Simulation summary

compound  case  theory  remark  mean bond length of F bound to 3 cations (inside the film) [Å]  mean Bader charge of F bound to 3 cations (inside the film) [e]
a free-standing (001) film of 6 cation layers cut from tetragonal (P42/nmc) Hf0.5Zr0.5O2  indexed on a 3.6 × 3.6 × 5.2 Å cell, Hf and Zr in alternate planes, with 2 HF taken up on each face per 26 Å² cell  r2SCAN+rVV10  not checked against measurements; it may have no barrier to the lower form; only metastable  2.26  -0.81